Calculated properties

Task: estimate the r2SCAN result for ThCr2Si2-type Co₂RbSe₂.
Answer: bulk modulus 41 GPa

Q: What does r2SCAN give for monoclinic SnRb₄O₄ (space group #14)?
A: The bulk modulus is 29 GPa.

Task: estimate the r2SCAN result for rhombohedral Al₂Zn₂Y₃Si₄As (space group #160).
Answer: bulk modulus 82 GPa

Q: What does r2SCAN give for Sr4Si4C3 (space group P21)?
A: The bulk modulus is 43 GPa.